Calculated properties

r2SCAN+rVV10 predicts that C14H26CdN2O14S2 (space group P-1) has a splitting of the top two valence bands of 0.35 eV.

r2SCAN shifted to the HSE06 gap predicts that Ca2MgAl2Si3O12 (space group P1) has an E_onset (direct absorption, α = 1/μm) of 7.03 eV, a calculated onset energy in excess of the band gap Eg of 0.13 eV, an E_onset (direct absorption, α = 10/μm) of 8.01 eV, a direct absorption coefficient at 589 nm of 0.00 per μm and an ideal solar cell efficiency for a 0.5 μm thick absorber with direct absorption only of 0.0 %.

r2SCAN predicts that TaNb4Ga3 (space group I4/mcm) (remark: metallic, and in good metals electrons carry most of the heat) has a bulk/shear modulus ratio of 2.00, a P-wave velocity VP of 5.63 km/s, a transverse elastic wave velocity vt of 3.09 km/s, an average speed of sound of 3.44 km/s, a Debye temp. of 400 K and a minimum lattice thermal conductivity of 1.0 W/m-K.

r2SCAN shifted to the HSE06 gap gives LaYO2(CN2) (space group P3m1) an E_onset (direct absorption, α = 1/μm) of 5.35 eV, a calculated onset energy in excess of the band gap Eg of 0.23 eV, an E_onset (direct absorption, α = 10/μm) of 5.63 eV, a direct absorption coefficient at 589 nm of 0.00 per μm and an ideal solar cell efficiency for a 0.5 μm thick absorber with direct absorption only of 0.0 %.